Computed values

We ran r²SCAN on an ordered alloy formed by replacing 1 out of every 16 Mo atoms with In in Mo (space group Im-3m) (neutral Mo<sub>15</sub>In supercell, space group Pm-3m, uniaxial tension along [100], transverse stresses relaxed) and found that its bond length d of the most stretched Mo–Mo pair at a tensile strain of 0% is 3.238 Å, its bond length d of the most stretched Mo–Mo pair at a tensile strain of 1% is 3.274 Å, its bond length d of the most stretched Mo–Mo pair at a tensile strain of 2.5% is 3.330 Å, its bond length d of the most stretched Mo–Mo pair at a tensile strain of 5% is 3.426 Å, its bond length d of the most stretched Mo–Mo pair at a tensile strain of 7.5% is 3.523 Å and its bond length d of the most stretched Mo–Mo pair at a tensile strain of 10% is 3.620 Å.